Computed values

In2GaP2As (space group Cm) | r2SCAN meta-GGA | average electron effective mass 0.07 mₑ
HgBa2AsSb (space group P2_1/m) | vdW-DF3-opt1 (remark: doubtful: the gap is so narrow that the bands may be inverted) | average electron effective mass 0.08 mₑ